{"compound": "monoclinic Sr2CdGeN", "space_group": "P21/m, monoclinic", "system": "-2% (001) biaxial strain", "method": "r²SCAN", "remark": "doubtful", "energy relative to the unstrained cell [meV/atom]": 6.576}
{"compound": "Ti2PdNi3Al2", "space_group": "P3m1", "system": "-2% uniaxial strain along [1-100]", "method": "PBEsol+DMFT", "largest lasting moment of a d shell in the paramagnet [μB]": 0.137, "largest instantaneous moment of a d shell [μB]": 1.621, "mass enhancement of the quasiparticles": 1.178}